When BaYO(BO3) (C2, monoclinic) is calculated with r2SCAN meta-GGA, the density is 4.88 g/cm3, the energy above the convex hull of competing phases is 89 meV per atom and the cohesive energy per atom is 6.63 eV per atom. When KNbSe2 (P21/m, monoclinic) is calculated with r2SCAN+rVV10, the density is 5.24 g/cm3, the energy above the convex hull of competing phases is 44 meV per atom, the cohesive energy per atom is 4.44 eV per atom and the N(EF) is 0.27 per eV per atom. When PbBi2MgO8 (P2, monoclinic) is calculated with r2SCAN meta-GGA, the density is 8.37 g/cm3, the energy above the convex hull of competing phases is 41 meV per atom and the cohesive energy per atom is 3.91 eV per atom. We ran r2SCAN+rVV10 on Sc2ZrO4F2 (Pbca, orthorhombic) and found that its density is 4.71 g/cm3, its energy above the convex hull of competing phases is 45 meV per atom and its cohesive energy per atom is 7.04 eV per atom.